crystal	system	theory	remark	enthalpy at 298 K relative to the separated reactants [kJ/mol]
the reactant complex of the gas-phase reaction MoO2Br2 + Si(NH2)(OSiH3)3 → MoO(OSi(OSiH3)3)(NH2)Br2	singlet; second reactant: a molecular model of an amino group on oxide; surface modeled: silicon oxynitride	PBE0-D3(BJ)//ωB97X-D3(BJ)	not checked against measurements	-76.8
reactant adduct in the vapor-phase protolysis step Sc(CH₃O)Cl₂ + CH₃OH → Sc(CH₃O)₂Cl + HCl	singlet spin state	PW6B95-D3(BJ)//ωB97X-D3(BJ)	not checked against measurements	-116.5
the reactant complex of the gas-phase protolysis Si(CH3)2(OH)2 + H2O → Si(CH3)(OH)3 + CH4	singlet	r2SCAN-D4//ωB97X-D3(BJ)	not checked against measurements	-28.3
reactant adduct in the vapor-phase protolysis step SiF(OH)₃ + H₂O → Si(OH)₄ + HF	singlet spin state	PBE0-D3(BJ)//ωB97X-D3(BJ)	not checked against measurements	-31.4
the reactant complex of the gas-phase protolysis GeCl3OH + H2O → GeCl2(OH)2 + HCl	singlet	PW6B95-D3(BJ)//ωB97X-D3(BJ)	not checked against measurements	-27.8
the reactant complex of the gas-phase protolysis In(CH3)3 + CH3CH(CH3)OH → In(CH3CH(CH3)O)(CH3)2 + CH4	singlet	PW6B95-D3(BJ)//ωB97X-D3(BJ)	not checked against measurements	-46.6
reactant adduct in the vapor-phase protolysis step HfI₄ + HCOOH → Hf(HCOO)I₃ + HI	singlet spin state	ωB97M-V//ωB97X-D3(BJ)	not checked against measurements	-69.3
the product complex of the gas-phase ligand exchange Cu(acac)2 + AlI3 → Cu(acac)I + Al(acac)I2	doublet; acac: acetylacetonate	ωB97M-V//ωB97X-D3(BJ)	not checked against measurements	-191.6